1. As1 In3 Te6 [No. 2]: DD-r2SCANH with spin-orbit coupling DD-r2SCANH minimum direct gap minus fundamental gap 0.12 eV
2. O9 P2 Te2 [No. 9]: DD-r2SCANH with spin-orbit coupling DD-r2SCANH minimum direct gap minus fundamental gap 0.02 eV
3. Ac3 Al1 Se6 [No. 36]: DD-r2SCANH with spin-orbit coupling DD-r2SCANH minimum direct gap minus fundamental gap 0.00 eV
4. Tl6TeS2 [P31m]: DD-r2SCANH with spin-orbit coupling DD-r2SCANH minimum direct gap minus fundamental gap 0.18 eV
5. Hf1 O4 Sn1 [No. 65]: DD-r2SCANH with spin-orbit coupling DD-r2SCANH minimum direct gap minus fundamental gap 0.00 eV
6. Au1 O6 Sm3 [No. 2]: DD-r2SCANH (remark: 4f levels left out) DD-r2SCANH minimum direct gap minus fundamental gap 0.00 eV
7. NaInSi2O6 pyroxene: DD-r2SCANH with spin-orbit coupling DD-r2SCANH minimum direct gap minus fundamental gap 0.14 eV
8. Mg1 O3 Zr1 [No. 161]: DD-r2SCANH with spin-orbit coupling DD-r2SCANH minimum direct gap minus fundamental gap 0.00 eV
9. Rb2O2 [Immm]: DD-r2SCANH with spin-orbit coupling DD-r2SCANH minimum direct gap minus fundamental gap 0.09 eV
10. HfSnS3 [Pnma]: DD-r2SCANH with spin-orbit coupling DD-r2SCANH minimum direct gap minus fundamental gap 0.02 eV
11. Ag1 Al1 Si1 Te4 [No. 82]: DD-r2SCANH with spin-orbit coupling DD-r2SCANH minimum direct gap minus fundamental gap 0.55 eV
12. chalcopyrite CuAlTe2: DD-r2SCANH with spin-orbit coupling DD-r2SCANH minimum direct gap minus fundamental gap 0.03 eV